First-principles data

CaB2S4 [Cc], neutral B-on-S antisite (site 2 of 4), calculated in a cell of 42 atoms; MVS; net spin magnetisation per cell 1 μ_B; max. atomic spin moment m_s 0.308 μ_B